First-principles data

PBE gives a neutral titanium-site vacancy (V<sub>Ti</sub>) in anti-rutile dititanium nitride (supercell size: 24 atoms) a mean outward NN displacement Δr around the defect of 0.026 Å and a maximum displacement of a host atom from its unrelaxed position of 0.110 Å. PBE predicts that a neutral Al-on-Co antisite in NbCo2Al (P4/mmm) (32-atom cell) has a mean outward NN displacement Δr around the defect of 0.045 Å and a maximum displacement of a host atom from its unrelaxed position of 0.127 Å. PBE gives a neutral carbon-on-germanium antisite (C<sub>Ge</sub>) in Si<sub>2</sub>CGe (R3m) (supercell size: 28 atoms) a mean outward NN displacement Δr around the defect of -0.311 Å and a maximum displacement of a host atom from its unrelaxed position of 0.330 Å. PBEsol predicts that a neutral nitrogen-on-carbon antisite (N<sub>C</sub>) in Hf<sub>2</sub>CN (R-3m) (supercell size: 28 atoms) has a mean outward NN displacement Δr around the defect of 0.013 Å and a maximum displacement of a host atom from its unrelaxed position of 0.014 Å. PBE predicts that a neutral carbon-site vacancy (V<sub>C</sub>) (site 4 of 5) in SnSi<sub>4</sub>C<sub>5</sub> (P3m1) (supercell size: 30 atoms) has a mean outward NN displacement Δr around the defect of -0.015 Å and a maximum displacement of a host atom from its unrelaxed position of 0.181 Å. PBEsol gives a neutral oxygen-site vacancy (V<sub>O</sub>) (next to 1 Hf and 1 Zr) in hafnium zirconium oxide (Hf<sub>3</sub>ZrO<sub>8</sub>) (I-42m) (supercell size: 24 atoms) a mean outward NN displacement Δr around the defect of -0.063 Å and a maximum displacement of a host atom from its unrelaxed position of 0.141 Å. r2SCAN gives a neutral platinum-on-aluminum antisite (Pt<sub>Al</sub>) (13-fold site) in Pt<sub>3</sub>Zn<sub>3</sub>Al<sub>2</sub> intermetallic (Pm) (supercell size: 32 atoms) a mean outward NN displacement Δr around the defect of 0.021 Å and a maximum displacement of a host atom from its unrelaxed position of 0.294 Å. PBEsol predicts that a neutral zinc-site vacancy (V<sub>Zn</sub>) in barium magnesium zinc silicide (BaMg<sub>2</sub>Zn<sub>2</sub>Si<sub>3</sub>) (P-4m2) (supercell size: 32 atoms) has a mean outward NN displacement Δr around the defect of 0.073 Å and a maximum displacement of a host atom from its unrelaxed position of 0.178 Å. PBE gives a neutral lithium-site vacancy (V<sub>Li</sub>) in lithium magnesium manganese oxide (Li<sub>2</sub>MgMn<sub>3</sub>O<sub>8</sub>) (R-3m) (supercell size: 56 atoms) a mean outward NN displacement Δr around the defect of 0.032 Å and a maximum displacement of a host atom from its unrelaxed position of 0.072 Å. PBE predicts that a neutral O vacancy (next to 4 Mg and 2 Zn) in Mg3ZnO4 (Cmmm) (32-atom cell) has a mean outward NN displacement Δr around the defect of -0.045 Å and a maximum displacement of a host atom from its unrelaxed position of 0.306 Å. r2SCAN predicts that a neutral oxygen-site vacancy (V<sub>O</sub>) (site 1 of 3) in GeTi<sub>3</sub>O<sub>8</sub> (C2/m) (supercell size: 48 atoms) has a mean outward NN displacement Δr around the defect of 0.071 Å and a maximum displacement of a host atom from its unrelaxed position of 0.311 Å. PBE gives a neutral beryllium-site vacancy (V<sub>Be</sub>) (site 1 of 3) in magnesium beryllium oxide (MgBe<sub>3</sub>O<sub>4</sub>) (Cm) (supercell size: 32 atoms) a mean outward NN displacement Δr around the defect of 0.278 Å and a maximum displacement of a host atom from its unrelaxed position of 0.348 Å.